Computed values

According to HSE06, the (110) surface of SrCaMgP2 in Cmc21 (8.2 Å film) has a calculated min. direct gap of 1.464 eV.
At the HSE06 level, Sr2MnTe2F2 in P-4m2 shows a calculated largest Eg near the Fermi energy of 2.605 eV, a calculated electronic gap between occupied and empty levels of 2.605 eV and a largest atomic spin magnetic moment of 4.530 μ_B.
According to r²SCAN, ordered BaMg1.5Zn0.5 in R-3m has a density of states within about 0.4 eV of the Fermi energy of 0.884 states/eV per atom.
At the HSE06 level, Ga2SiTe in I-42d shows a V/N of 26.0 A^3/atom.
According to MACE-MPA-0 (machine-learned potential), Ti4C3Bi in R-3m (remark: doubtful: the cell is unstable against strain in DFT) has a bulk modulus B0 of 204 GPa.
At the MACE-MPA-0 (machine-learned potential) level, a neutral Ta-on-Ru antisite in Ta2RuAl3 in P63/mmc (36-atom cell, from the pure elements) shows a ΔEf of 1.82 eV.
At the PBEsol level, BaCo2Ga5 in Immm shows a lowest ω_opt(Γ) (< 0 if imaginary) of 43.65 cm⁻¹.
According to PET-OMAD-S+D3(BJ) (machine-learned potential), Ca3Mg6Sb2PAs3 in P31m has a polycrystalline transverse sound velocity of 3.132 km/s and a ΘD (elastic) of 362.5 K.
At the HSE12s level, a (100) slab of Ta4Ga2N in Pbam (3.6 Å thick layer) shows an electron work function of 4.18 eV.
At the r²SCAN level, a (0001) slab of Sc4Pd2Al in R-3m (22.0 Å thick layer) shows an electron work function of 2.71 eV.
According to HSE06+D3(BJ), the point defect V_Nb (q = 0) (next to 6 Se) in NbMoSSe3 in Pmm2 (24 atoms per supercell, pure elements as reference) (remark: doubtful: it includes the strain energy of another functional's geometry) has a ΔEf of 5.71 eV.
According to optB88-vdW, the (100) surface of Ir2Pt in I4/mmm (8.2 Å film) (remark: doubtful: it includes the strain energy of another functional's geometry) has a surface formation energy of 2.75 J m⁻².
According to LDA, a neutral Ge interstitial in La2ScGe2 in P4/mbm (30-atom cell) has a density of states within about 0.4 eV of the Fermi energy of 0.788 states/eV per atom.
At the r²SCAN level, Zn4SSe2Te in Amm2 shows a calculated band gap of 1.16 eV.
According to PBEsol+SOC, LaAlGe2 in P-3m1 has a density of states within about 0.4 eV of the Fermi energy of 0.359 states/eV per atom.
At the HISS level, the (010) surface of MgY2HfO6 in P21/c (8.5 Å film) shows a calculated band gap of 5.19 eV.
According to TASK, τ-MnAl in P4/mmm has a density of states within about 0.4 eV of the Fermi energy of 0.547 states/eV per atom, a degree of spin polarisation around EF of -44.05 % and a largest atomic spin magnetic moment of 3.404 μ_B. As measured, MnAl (τ, P4/mmm) has an ordered moment of 1.94 μB (for Mn).
At the r2SCAN+D3(BJ) level, the point defect V_Ca (q = 0) (site 1 of 3) in Ca5MgS6 in C2/m (36 atoms/cell) (remark: doubtful: the moment doesn't fit the electron count, so bands are partly filled on this k-mesh) shows a calculated largest Eg near the Fermi energy of 2.995 eV and a calculated electronic gap between occupied and empty levels of 0.000 eV.
According to LAK, a (010) slab of Al2Te3 in Cc (6.3 Å thick layer) has a calculated min. direct gap of 1.543 eV. Experiment gives bulk Al2Te3 (wurtzite, P63mc) an optical gap of 2.2 eV (300 K).
According to r²SCAN, LaTlInBiSe4 in P2/m has a ΔHf of -1.03 eV per atom.
According to r²SCAN, the (100) surface of MnNiCu2 in I-4m2 (5.4 Å film) has a largest atomic spin magnetic moment of 4.223 μ_B.
According to LDA, a (110) slab of WMo2Cr in F-43m (8.7 Å thick layer) (remark: doubtful: it includes the strain energy of another functional's geometry) has a surface formation energy of 3.64 J m⁻².
According to r2SCAN+SOC, a neutral Pd vacancy in Sc2PtPd in P4/mmm (32-atom cell, from the pure elements) has a ΔEf of 1.75 eV.
According to PET-OMat-S (machine-learned potential), a (101) slab of PdTl2 in I4/mcm (10.9 Å thick layer) has a surface formation energy of 0.38 J m⁻².